Computed values

Ge2As2Te5 (P-3m1), indium substitutional on germanium, substitution level 1/8 | rev-vdW-DF2 (remark: doubtful) | substitution energy -0.2 eV